Simulation summary

| Formula | Space group | Case | Method | Formation energy [eV] |
|---|---|---|---|---|
| ZrNbRu2 | Fm-3m | neutral Zr vacancy, 32-atom cell, from the pure elements | SevenNet-l3i5 (machine-learned potential) | 2.20 |